Simulation summary

Within GGA-PBEsol, adsorbed atomic O on the (111) surface of Al (Fm-3m) (unreconstructed, with the B step (close-packed, with a triangular microfacet), on the vicinal (332) surface with terraces 13.1 Å wide, one O per 8.5 Å of step, with O at the step, bonded to 2 Al of the step's edge) (remark: not checked against measurements; on a coarse k-mesh; may be a saddle) is found to have a relative energy (lowest-energy step site set to zero) of 0.27 eV.